diamond-cubic germanium (space group Fd-3m), (In(Ge)–F(i)) defect complex, at the measured lattice, charge 0, C1 but nearly Cs symmetry, atom: the defect's F, with 1 Ge and 1 In as neighbours by r²SCAN (remark: the cell may be too small) → on-site force constant along the stiffest axis (all other atoms fixed) 19.0 eV/Å², middle eigenvalue of the on-site force-constant matrix with all other atoms held fixed 3.61 eV/Å², minimum principal value of the onsite force-constant tensor Φ_ii (all other atoms clamped) 0.80 eV/Å²
α-alumina (space group R-3c), S(O), charge 0, C2 symmetry, atom: the defect's S, with 4 Al as neighbours by r²SCAN → on-site force constant along the stiffest axis (all other atoms fixed) 41.0 eV/Å², middle eigenvalue of the on-site force-constant matrix with all other atoms held fixed 30.0 eV/Å², minimum principal value of the onsite force-constant tensor Φ_ii (all other atoms clamped) 13.2 eV/Å²
2H-tungsten diselenide, (Cl(Se)–V(Se)) defect complex, 2H polytype, at the measured lattice, charge -1, Cs symmetry, atom: the defect's Cl, with 3 W as neighbours by r²SCAN → on-site force constant along the stiffest axis (all other atoms fixed) 10.2 eV/Å², middle eigenvalue of the on-site force-constant matrix with all other atoms held fixed 9.75 eV/Å², minimum principal value of the onsite force-constant tensor Φ_ii (all other atoms clamped) 9.52 eV/Å²
zinc-blende SiGe (space group F-43m), Sn on Ge's site next to interstitial F, an ordered alloy, charge +1, C1 but nearly Cs symmetry, atom: the defect's F, with 1 Si and 1 Sn as neighbours by r²SCAN (remark: the defect has a further local mode, which wasn't calculated) → on-site force constant along the stiffest axis (all other atoms fixed) 24.7 eV/Å², middle eigenvalue of the on-site force-constant matrix with all other atoms held fixed 2.66 eV/Å², minimum principal value of the onsite force-constant tensor Φ_ii (all other atoms clamped) 0.96 eV/Å²